Calculated properties

Compound & Space group & System & Method & Remark & γ$_{surf}$ [J/m^2] \\
\hline
monoclinic Hf$_2$Zr$_3$C$_5$ & C2/m, monoclinic & (100) facet, t$_{film}$ = 19.0 Å & PBEsol & - & 4.00 \\
monoclinic InGa$_2$P$_3$ & C2, monoclinic & (100) facet, t$_{film}$ = 17.7 Å & PBEsol+D3(BJ) & doubtful: it includes the strain energy of another functional's geometry & 1.06 \\
tetragonal BaIn$_2$Te$_4$ & P4/nbm, tetragonal & (101) facet, t$_{film}$ = 5.4 Å & r2SCAN & - & 0.24 \\
BaRuZnP & P4/nmm & (100) surface, 4.0 Å film & optB88-vdW & doubtful: it includes the strain energy of another functional's geometry & 1.05 \\